Simulation summary

r²SCAN + SOC predicts that La2CrAl3 (P63/mmc) has an anisotropy constant K of 0.27 MJ/m³ and an anisotropy energy E_ani of 0.23 meV per magnetic atom.